Computed values

* SiOH adsorbed on Ru(10-11): rev-vdW-DF2 (remark: this method missed its lab check) formation energy relative to H₂O(g), SiH₄(g) and H₂(g) -3.28 eV
* hydrogenated silicon-rich silicon nitride (SRN, a-SiN:H, H atomic fraction 13%) represented by Si₅₂N₅₆H₁₆, reaction Si-Si + HF → Si-F + H-Si of one molecule with one Si-Si bond, at one 2.56 Å bond picked for a low transition state, with the attacked Si bonded to 1 H, 2 N and 1 Si, and the leaving Si to 1 N and 3 Si at angles of 89°, 118° and 126° to the bond, in the product: r2SCAN+rVV10 (remark: the glass is a bond-switching model) net atomic charge on the attacked Si (Bader) 3.03 e, atoms-in-molecules (AIM) net charge of the leaving silicon 1.46 e, Bader effective charge of the F atom originating from the molecule -0.87 e, QTAIM charge of the transferred H atom -0.65 e
* bare amorphous HfO2, reaction Hf(NMe2)4 → Hf(NMe2)3* + NMe2* (Hf(NMe2)4 = tetrakis(dimethylamido)hafnium), 1.19 nm² cell, gas at 10 Pa: transition-state theory on ωB97M-V//r2SCAN+rVV10 (remark: r2SCAN+rVV10 missed its lab check on sticking probabilities; one patch of a glass that a learned potential made; other bonds change too; the adsorbed molecule has a nearly broken bond) log₁₀ of the net reaction rate per surface site (s⁻¹) at 150 °C, side reactions ignored 4.1, log₁₀ of the net reaction rate per surface site (s⁻¹) at 250 °C, side reactions ignored 4.1, log₁₀ of the net reaction rate per surface site (s⁻¹) at 350 °C, side reactions ignored 4.0, log₁₀ of the net reaction rate per surface site (s⁻¹) at 450 °C, side reactions ignored 4.0
* the gas-phase dissociation C2F5COF → CF2CF2CFO + F, parent molecule: pentafluoropropionyl fluoride: r2SCAN-D4//ωB97X-D3(BJ) (remark: not checked against measurements) bond dissociation energy at 0 K 5.14 eV
* GaN(101̄0) with all top-layer Ga and N atoms singly terminated by OH and H, respectively, etch step *Ga + *OH + HBr(g) → *Ga-Br + H2O(g) (HBr turning OH into H2O), supercell cross-section 0.99 nm²: r2SCAN+rVV10 theoretical energy gap Eg of the thin slab with its surface states prior to the reaction 2.88 eV, theoretical band gap Eg of the thin slab after reaction (surface states included, any gas-phase product removed) 2.89 eV
* low quartz (silicon dioxide), carbon replacing oxygen, charge +1, spin 1/2, about C1 symmetry, nucleus: O with 1 C at 1.38 Å and 1 Si at 1.67 Å, 1.38 Å from the atom with the most spin: HSE06 (remark: this charge is never the stable one) ¹⁷O HFC principal value Aii (lowest in magnitude) 7.06 MHz, intermediate-magnitude principal value of the ¹⁷O hyperfine tensor 9.04 MHz, ¹⁷O principal hyperfine coupling constant (largest in magnitude) -69.5 MHz, core contribution to the ¹⁷O Fermi contact term 20.1 MHz
* Mo(110) (clean surface), surface Mo atom (bonded to H and 10 Mo, and to C of the adsorbate; 0.1 Å above the adsorbate-free surface's top heavy atom) beside reacted AlHMe2 (split into CH3Al (on Mo), H (on Mo) and CH3 (on Mo)), areal coverage of 0.89 per square nanometer: RPBE ΔSCF on r2SCAN+rVV10 geometries (remark: its lab check passed, but had no case like this; other products may be lower) molybdenum 3d5/2 electron binding energy below the Fermi level after calibration against a single experimental peak 227.79 eV, Mo 3d5/2 BE shift from the substrate signal -0.10 eV
* SiCl3N(CH3)2 adsorbed on Si/Ti-terminated C54-TiSi2(131) (axes a < b < c): rev-vdW-DF2 (remark: this method missed its lab check) Ead (negative = bound) -1.19 eV, E_form relative to CH₄, NH₃, SiH₄, HCl and H₂ gases -2.28 eV
* aqueous half-reaction [Cu(C2O4)2(H2O)]²⁻ + e⁻ ⇌ [Cu(C2O4)2]³⁻ + H2O, ligand, in any protonation state: oxalate: LC-ωPBE-D3(BJ)/SMD//B3LYP-D4 with no outer waters and a literature proton hydration energy (remark: the same calculation in ωB97M-V/SMD missed its lab check; the method's mean absolute error on like measurements is 0.44 V) E° vs SHE -0.44 V
* lone Cu adatom on an Co-doped Cu(100) surface (1/4 of top-layer sites substituted): RPBE (remark: the same calculation in r2SCAN+rVV10 missed its lab check on metal adatoms; the added element's arrangement is assumed) adsorption energy relative to the free atom (negative = bound) -2.583 eV
* B in place of one Nb atom 1.2 Å below the Si-terminated NbSi2(10-12) surface, B relaxes off the site: r2SCAN+rVV10 on rescaled rev-vdW-DF2 geometries (remark: the same calculation in rev-vdW-DF2 missed its lab check on pure metals; metastable, as the impurity lies lower away from the site) E_form(B_Nb) with respect to BH₃(g) − 3/2 H₂(g) and solid Nb 2.54 eV
* 4H-carborundum, interstitial gold atom, N↑ − N↓ equivalent to 0 μB at q = +1 and 1 μB at q = 0, higher-lying local minimum at q = +1: DD-r2SCAN (remark: one charge is never the lowest (negative U); such values missed their lab check) emission bandwidth at 0 K for electron capture by a center of charge +1 0.35 eV, PL band width W(0 K) for hole capture by the 0 state 0.33 eV
* formation of the WHF₃⁺/F⁻ ion pair in electron collisions with free WHF₄ molecules: PBE0-D3(BJ)//ωB97X-D3(BJ) (remark: not checked against measurements) thermochemical onset at 0 K 10.21 eV
* CH₂NH₂* dissociation to CHNH₂* + H* on the CoSi(100) surface exposing both Co and Si: harmonic transition-state theory on optB88-vdW//rev-vdW-DF2 (remark: the same calculation in rev-vdW-DF2 missed its lab check on barriers; the barrier may be too low, as DFT didn't follow the whole path) base-10 logarithm of the forward reaction rate constant in s⁻¹ at 200 °C 4.2, base-10 logarithm of the forward reaction rate constant in s⁻¹ at 300 °C 6.0, base-10 logarithm of the forward reaction rate constant in s⁻¹ at 400 °C 7.2, lg(k_rev/s⁻¹) at 300 °C, site-normalised, unit coverages 8.0
* intermediate in the aqueous cleavage of the Si-H bond of Si(OSiH3)3-H (a cluster model of silicon's native oxide) by HF2⁻ with NH4⁺, 3 further explicit waters, etchant at 1 mol/L, its parts already together, associative path; at this point: adduct: B3LYP-D4/C-PCM r(Si–H_leaving) 1.472 angstrom, new Si–F bond length 1.856 angstrom, entering group–reaction centre–leaving group bond angle 84 degrees
* (112)[1-10] symmetric tilt grain boundary in θ-CuAl2: r2SCAN (remark: may include another fault beside the boundary; a lower structure may exist) nearest-neighbour Al–Al spacing (minimum) 2.61 angstrom, minimum Al-Cu distance 2.39 angstrom, nearest-neighbour Cu–Cu spacing (minimum) 2.39 angstrom
* SiMe4 adsorbed on amorphous Si3N4 with 4.3 NH2 and 4.3 NH per nm², non-dissociative adsorption, θ = 0.86 nm⁻²: r2SCAN+rVV10 (remark: one small patch, and a learned potential made the glass; the surface is metastable, as it has a lower form) deformation energy of the substrate 0.00 eV, E(adsorbate in adsorbed geometry) − E(relaxed free adsorbate) 0.01 eV, interaction energy of the strained adsorbate and surface in the distortion/interaction analysis -0.47 eV, non-local van der Waals contribution to the adsorption energy -0.32 eV
* amorphous Ga2O3, O atom (bonded to 3 Ga; 2.38 Å from the defect) at an O vacancy holding two H (charge 0; as two H on metals; the missing O was bonded to 3 Ga; nearest metals Ga at 1.8 Å, Ga at 1.8 Å, Ga at 2.5 Å, Ga at 3.1 Å and Ga at 3.5 Å): HSE06 on r2SCAN geometries (remark: such values missed their lab check; a learned potential made the glass) C_Q(¹⁷O) 7.04 MHz
* gas-phase ligand exchange between CuI and AlH₃ to form CuH and AlH₂I: ωB97X-D3(BJ) ΔrS(298 K, 1 bar) 5.9 J/(mol K), ZPE contribution to the enthalpy of reaction -2.2 kJ mol⁻¹
* the Rh vacancy on Al/Rh-terminated CsCl-type RhAl(110), ideal cut: r2SCAN + transition-state theory with r2SCAN vibrations (remark: this method missed its lab check on pure metals' adatoms) base-10 logarithm of the defect diffusion coefficient (cm²/s) across [001] at 300 °C -26.0, log10 of the surface mass-transport diffusivity δD (cm³/s) at 100 °C across [001], stoichiometric crystal -60.7, log10 of the surface mass-transport diffusivity δD (cm³/s) at 300 °C across [001], stoichiometric crystal -42.9, log10 of the surface mass-transport diffusivity δD (cm³/s) at 400 °C across [001], stoichiometric crystal -37.9
* niobium metal (Nb) (space group No. 229), tensile axis ∥ [110], all other σij = 0: RPBE (remark: the same calculation in r2SCAN missed its lab check; in r2SCAN an instability sets in before the peak) ideal strength in tension (first peak of the true stress vs. strain curve) 26.2 GPa
* anatase TiO2 with 1 Ba for Ti and 2 Ta for Ti in 16 formula units, lowest arrangement found, stress-free, space group P1: r2SCAN+rVV10 (remark: not checked against measurements) mean titanium–ligand distance 1.931 angstrom, minimum Ti bond distance d_min 1.690 angstrom, ECN of Ti 5.5, maximum displacement of titanium atoms from their ideal sites 0.43 angstrom, mean tantalum–ligand distance 1.976 angstrom, minimum Ta bond distance d_min 1.873 angstrom
* amorphous Al2O3 with 7.2 OH per nm², reaction O-H* + MoO2Cl2 → O-MoO2Cl* + HCl at a full inhibitor layer of (diethylamino)trimethylsilane (bound by SiMe3(NEt2) + H* → SiC3H9* + C4H11N; 2.7 per nm²), less one molecule per cell,, 1.11 nm² cell: r2SCAN+rVV10 (remark: one patch of a glass that a learned potential made; the slab has a lower form) reacting H–Cl bond distance at the saddle point 1.43 angstrom, reacting Mo–O bond distance at the saddle point 1.93 angstrom, reacting O–H bond distance at the saddle point 1.38 angstrom, reacting Mo–Cl bond distance at the saddle point 2.85 angstrom
* P21/c Hf₀.₅Zr₀.₅O₂ with 9.38% of the cations replaced by Sr, charge-balanced by O vacancies at 4.69% site concentration, zero external stress, random alloy modelled by one Zr₁₅Hf₁₄Sr₃O₆₁ SQS: HSE06 on r2SCAN+rVV10 geometries (remark: not checked against measurements) shift of the highest occupied level from its position in the polar Pca2_1 phase, using anion alignment -0.04 eV, conduction band minimum relative to that of the polar Pca21 phase (aligned at the anions) -0.17 eV